Simulation summary

r²SCAN gives interstitial Mo in alpha-Al2O3 (R-3c) (net spin 1 μB at charge +1 and 0 μB at charge 0) (remark: this method missed its lab check) an E(+/0) - E_VBM of 5.23 eV and an E_CBM - E(+/0) of 1.92 eV.

r²SCAN predicts that the (V_O–V_O) defect complex in ordered Hf₀.₅Zr₀.₅O₂ (#7) (two O sites: 2 Hf + 2 Zr at d̄ = 2.19 Å, and 2 Hf + 2 Zr at d̄ = 2.19 Å, M = 1 μB (q = -1), 0 μB (q = -2), metastable at q = -2) (remark: one charge is never the lowest (negative U); this method missed its lab check) has an E(-/2-) - E_VBM of 4.33 eV and an E_CBM - E(-/2-) of 0.14 eV.

DD-r2SCAN gives the (Ca_Zr–Ge_Zr) defect complex in monoclinic ZrO₂ (lowest-energy configuration for each charge state) (remark: the pair may not be bound; its two charges lie on unlike sites or axes; not checked against measurements) an E(2-/4-) - E_VBM of 4.74 eV, a pressure coefficient of ε(-2/-4) − E_V of 49 meV/GPa and a pressure dependence of the (-2/-4) level depth below E_C, d(E_C − E_T)/dP of -47 meV/GPa.

dielectric-dependent range-separated hybrid r2SCAN gives substitutional defect As_S in an unsupported 2H-MoS₂ sheet one monolayer thick (remark: a charge is only barely stable; such values missed their lab check) an E(+/0) - E_VBM of 0.12 eV, an E_CBM - E(+/0) of 2.64 eV and a defect level ε(+1/0) with respect to the vacuum level of -6.54 eV.

r2SCAN+rVV10 with HSE06 band edges gives the Siᵢ defect in triclinic ordered GeSe₀.₇₅S₀.₂₅ (#2) (chemically ordered alloy) (remark: a lower state may be missing) an E(2+/0) - E_VBM of 0.62 eV, an E_CBM - E(2+/0) of 0.84 eV, an E(0/2-) - E_VBM of 0.68 eV and an E_CBM - E(0/2-) of 0.78 eV.

DD-RSH-CAM gives the Re_Ga defect in cubic ordered Ga₀.₇₅Al₀.₂₅P (#215) (chemically ordered alloy) (remark: spin-orbit coupling matters here, and is left out; less sure for a partly filled d or f shell) an E(+/0) - E_VBM of 0.65 eV, an E_CBM - E(+/0) of 1.72 eV, an E(0/-) - E_VBM of 1.96 eV and an E_CBM - E(0/-) of 0.41 eV.

DD-PBE0 on r2SCAN geometries predicts that an Ir atom inserted into amorphous Nb₂O₅ (average of the lowest-energy sites of the cells) (remark: not checked against measurements; a learned potential made the glass) has an E(3+/+) - E_VBM of 2.98 eV.

G0W0@r2SCAN + r2SCAN relaxation energies gives the Coᵢ defect in cubic Y₂O₃ (remark: a lower state may be missing; less sure for a partly filled d or f shell; a charge may not be stable; the carriers may be the host's own; the host's gap may be too narrow; not converged with the cell's size; not checked against measurements) an E(-/2-) - E_VBM of 6.01 eV.

r2SCAN with HSE06 band edges gives Si on N's site in wurtzite GaN (P63mc) (remark: an unsure finite-size correction; the host's gap may be too narrow; this method missed its lab check) an E(5+/3+) - E_VBM of 0.63 eV, an E_CBM - E(5+/3+) of 2.59 eV, an E(3+/+) - E_VBM of 0.74 eV and an E_CBM - E(3+/+) of 2.48 eV.

DD-RSH-CAM gives the Ni_As defect in monoclinic As₂Se₃ (#14) (occupying 4e with 3 Se neighbours at an average 2.42 Å) (remark: a less sure level; less sure for a partly filled d or f shell; this method missed its lab check) an E(+/0) - E_VBM of 0.27 eV, an E_CBM - E(+/0) of 1.89 eV, an E(0/-) - E_VBM of 0.51 eV and an E_CBM - E(0/-) of 1.65 eV.

DD-RSH-CAM predicts that interstitial P in MgZnSe2 (P-4m2) (an ordered alloy) (remark: a lower state may be missing; a charge may not be stable; this method missed its lab check) has an E(+/0) - E_VBM of 1.97 eV, an E_CBM - E(+/0) of 1.78 eV, an E(0/-) - E_VBM of 2.14 eV and an E_CBM - E(0/-) of 1.62 eV.

r2SCAN with HSE06 band edges predicts that the Hᵢ defect in zinc-blende ZnS (remark: the host's gap may be too narrow) has an E(+/-) - E_VBM of 2.15 eV and an E_CBM - E(+/-) of 1.22 eV.

r²SCAN gives the (N_O–Zr_Sc) defect complex in cubic Sc₂O₃ (lowest-energy configuration for each charge state) (remark: its two charges lie on unlike sites or axes; one charge would lose its carrier to a band; not checked against measurements) an E(0/2-) - E_VBM of 4.63 eV, a pressure coefficient of ε(0/-2) − E_V of 19 meV/GPa and a pressure dependence of the (0/-2) level depth below E_C, d(E_C − E_T)/dP of -10 meV/GPa.

HSE gives the (Li_Al–Si_Al) defect complex in Al1 N1 (lowest-energy configuration for each charge state) (remark: the spin is unsure; not checked against measurements) an E(+/0) - E_VBM of 0.65 eV, a pressure coefficient of ε(+1/0) − E_V of -9 meV/GPa and a pressure dependence of the (+1/0) level depth below E_C, d(E_C − E_T)/dP of 52 meV/GPa.

G0W0@r2SCAN + r2SCAN relaxation energies gives Ca on Te's site in α-TeO2 (P41212) (remark: the host's gap may be too narrow; the carriers probably lie mostly on the host's atoms; not converged with the cell's size; not checked against measurements) an E(0/2-) - E_VBM of 1.38 eV.

HSE gives the Y_Sn defect in rutile SnO₂ (remark: the carriers may be the host's own; a charge may not be stable; the host's gap may be too narrow; not checked against measurements) an E(+/0) - E_VBM of 0.23 eV.

r²SCAN gives an extra La atom in amorphous Si4O5N2 (mean over cells' lowest sites) (remark: not checked against measurements; a learned potential made the glass) an E(3+/+) - E_VBM of 0.90 eV and an E(+/0) - E_VBM of 3.55 eV.

r²SCAN predicts that the (V_Si–Oᵢ) defect complex in zinc-blende Si₀.₅Ge₀.₅ (atomically ordered alloy, net magnetization 1 μB/cell (q = -1), 0 μB/cell (q = -2)) (remark: the same atoms are lower as another defect; this method missed its lab check) has an E(-/2-) - E_VBM of 0.69 eV and an E_CBM - E(-/2-) of 0.08 eV.

DD-RSH-CAM predicts that Au on Mo's site in alpha-MoO3 (Pnma) (remark: spin-orbit coupling matters here, and is left out; less sure for a partly filled d or f shell; the carriers may be the host's own; a charge may not be stable) has an E(3-/4-) - E_VBM of 3.41 eV and an E_CBM - E(3-/4-) of 1.24 eV.

DD-r2SCAN predicts that the B_Be defect in α-BeO (μ_tot(q = +1) = 0 μB, μ_tot(q = 0) = 1 μB) (remark: one charge is never the lowest (negative U)) has an E(+/0) - E_VBM of 9.26 eV and an E_CBM - E(+/0) of 2.46 eV.

r²SCAN predicts that the (N_O–Si_La) defect complex in A-type La₂O₃ (lowest-energy configuration for each charge state) (remark: not checked against measurements) has an E(2+/0) - E_VBM of 1.30 eV, a pressure coefficient of ε(+2/0) − E_V of 0 meV/GPa and a pressure dependence of the (+2/0) level depth below E_C, d(E_C − E_T)/dP of 2 meV/GPa.

DD-r2SCAN gives the (F_O–V_Zr) defect complex in tetragonal O4 Si1 Zr1 (#141) (lowest-energy configuration for each charge state) (remark: not checked against measurements) an E(-/3-) - E_VBM of 2.47 eV, a pressure coefficient of ε(-1/-3) − E_V of 16 meV/GPa and a pressure dependence of the (-1/-3) level depth below E_C, d(E_C − E_T)/dP of 11 meV/GPa.

r2SCAN with HSE06 band edges gives the Fe_Zn defect in cubic ordered Mg₀.₁₂₅Zn₀.₈₇₅Se (#216) (ordered alloy, 24g, Se×4 at 2.46 Å on average) (remark: less sure for a partly filled d or f shell; the host's gap may be too narrow; this method missed its lab check) an E(+/0) - E_VBM of 0.83 eV and an E_CBM - E(+/0) of 1.67 eV.

HSE predicts that the Ir_Ga defect in cubic ordered Ga₀.₂₅Al₀.₇₅P (#215) (chemically ordered alloy) (remark: spin-orbit coupling matters here, and is left out; less sure for a partly filled d or f shell; a charge may not be stable) has an E(2+/+) - E_VBM of 0.28 eV and an E_CBM - E(2+/+) of 2.03 eV.